crystal, symmetry, theory, K0 [GPa]
orthorhombic Al₄InAs₃P₂, Imm2, PBEsol, 74
tetragonal InSc₈, I4/mmm, PET-OMat-S (machine-learned potential), 55
monoclinic AuBO₂, Cc, PBEsol, 27
Mg3Sc6Hf2Ti, Cmmm, PET-MAD-S 1.6 (machine-learned potential), 55